Calculated properties

formula	space group	functional	theoretical smallest valence-to-conduction band gap at the same k-point [eV]
Pb4HgS2Se3	R3m	PBEsol	0.692